{"compound": "Zr2Cu3AgGe4", "space_group": "C222, no. 21", "method": "PET-OMAD-S (machine-learned potential)", "remark": "without LO-TO splitting", "maximum zone-center phonon frequency (no LO-TO splitting) [cm-1]": 301}
{"compound": "CaAsF", "space_group": "Cmcm, no. 63", "method": "SevenNet-l3i5 (machine-learned potential)", "remark": "doubtful: it relaxed to a cell whose proportions differ from the given one's by over 8%; without LO-TO splitting", "maximum zone-center phonon frequency (no LO-TO splitting) [cm-1]": 288}
{"compound": "MgAu5Hg2", "space_group": "I4/mmm, no. 139", "method": "PET-MAD-S 1.6 (machine-learned potential)", "remark": "without LO-TO splitting", "maximum zone-center phonon frequency (no LO-TO splitting) [cm-1]": 222}
{"compound": "Ag3Ga2", "space_group": "P-3m1, no. 164", "method": "PET-MAD-S 1.6 (machine-learned potential)", "remark": "without LO-TO splitting", "maximum zone-center phonon frequency (no LO-TO splitting) [cm-1]": 207}
{"compound": "RbLi2BiCl6", "space_group": "R-3", "method": "SevenNet-l3i5 (machine-learned potential)", "remark": "without LO-TO splitting", "maximum zone-center phonon frequency (no LO-TO splitting) [cm-1]": 280}
{"compound": "AgTlO2", "space_group": "R-3m, no. 166", "method": "BLYP", "remark": "without LO-TO splitting", "maximum zone-center phonon frequency (no LO-TO splitting) [cm-1]": 475}
{"compound": "SrCu3O4", "space_group": "Cmmm, no. 65", "method": "MACE-MPA-0 (machine-learned potential)", "remark": "without LO-TO splitting", "maximum zone-center phonon frequency (no LO-TO splitting) [cm-1]": 510}
{"compound": "TiMnRh2", "space_group": "P4/mmm, no. 123", "method": "MACE-MPA-0 (machine-learned potential)", "remark": "not the ground state; without LO-TO splitting", "maximum zone-center phonon frequency (no LO-TO splitting) [cm-1]": 251}